Computed values

A 2D sheet of magnesium alanate (MgAl2H8) was studied in DFT-HSE06, where its theoretical largest energy gap near the Fermi level equals 5.927 eV and its theoretical gap between the highest occupied and lowest unoccupied levels equals 5.927 eV.
Within PBE+D3(BJ), a 2D sheet of Pt2STe [R3m] (3L) (remark: doubtful) is found to have a workfunction of 4.53 eV.
Within HSE06@PBE, the (010) face of gamma-yttrium disilicate [P21/c] (10.8 Å thick film) is found to have a conduction band minimum below the vacuum level of 1.86 eV.
A neutral missing indium atom (next to 1 In and 3 Se) in In2SeS [Pmn21] (supercell of 32 atoms) was studied in DFT-PBEsol, where its average nearest-neighbor outward relaxation at the defect site equals -0.345 angstrom and its maximum displacement of a host atom from its unrelaxed position equals 1.251 angstrom.
Within DFT-PBE, a slab cut parallel to the (001) plane of FeCoNi (thickness ≈ 12 Å, indices referred to the ordered cell, Pd substituted for the outermost Fe) is found to have a magnetic moment per atom of 1.33 μB/atom.
Within PW91, a (0001) film of Pb (about 15 Å thick, with Sn for the outermost Pb) is found to have a DOS within ~0.2 eV of EF of 0.676 states/eV per atom.
Within DFT-r2SCAN, a neutral missing silicon atom (site 1 of 5) in SnSi5 [P21/m] (supercell of 24 atoms) is found to have a theoretical gap between the highest occupied and lowest unoccupied levels of 0.000 eV.
Within DFT-PBE, In3GaAl2P2As4 [P1] (remark: doubtful: it includes the strain energy of another functional's geometry) is found to have a mixing energy relative to In2AlPAs2 and Ga2AlPAs2 in the Cm structure of 5.620 meV atom⁻¹.